With r²SCAN+rVV10, we obtain for In2(CN2)3 in R-3c a shear modulus G of 29 GPa and a Young modulus of 77 GPa. Calculations on the (301) surface of Cs2Cd6Te7 in P42nm with r²SCAN+rVV10 yield a surface energy of 0.3 J m-2. With the study of a defect (r²SCAN+rVV10, against HSE06's band edges), we obtain for H at an interstitial site in Ag2MgSiTe4 in I-4 a defect formation energy for a midgap Fermi level, minimized over the allowed atomic chemical potentials of 1.57 eV. Calculations on CuNbWO6 in R3 with HSE06 hybrid DFT yield a calculated smallest direct band-gap energy Eg,dir of 2.30 eV, a density of 6.70 g/cm³ and an energy relative to competing phases of 68 meV/atom. With r2SCAN meta-GGA, we obtain for FeNi3 in C2/m a density of 8.87 g/cm³, an energy relative to competing phases of 22 meV/atom, an atomisation energy per atom of 4.76 eV atom⁻¹ and a D(EF) of 0.58 per eV per atom. With r2SCAN meta-GGA, we obtain for the (01-12) surface of Ti2Se3S in R-3m (remark: on the TiSeS side of (01−12), O next to Ti, H to S) an EFS(H2O dissociation, adjacent fragments, r²SCAN) of -0.64 eV. Calculations on K2TaNbO6 in P-1 with HSE06 hybrid DFT yield a calculated electronic band gap of 5.4 eV. In the lab, KTa0.5Nb0.5O3 (alloy) shows a band gap of 3.6 eV. Calculations on the (21-30) surface of ScAlO3 in P63/mmc with r2SCAN meta-GGA yield a surface energy of 1.4 J m-2.